Within DFT (r2SCAN), CuGaSeTe [I212121] (+2.4% biaxial strain in the (100) plane) is found to have a lattice constant a of 5.662 Å, a lattice constant b of 5.985 Å, a unit-cell parameter c of 11.82 Å, a density ρ of 5.637 g cm⁻³, a mean nearest-neighbour distance of 2.494 Å and a minimum first-shell coordination distance d_min of Ga of 2.486 Å.

orthorhombic Hf₃MoC₄ [Cmmm] was studied in r²SCAN+rVV10, where its mean density of states in a window of roughly ±0.2 eV centred on E_F equals 0.358 states/eV per atom.